Simulation summary

La$_3$Sb$_5$Ta (No. 193) by r2SCAN+rVV10 => formation enthalpy -1.05 eV atom⁻¹
LiIn2Se3I (Cm) by HSE => calculated min. direct gap 2.20 eV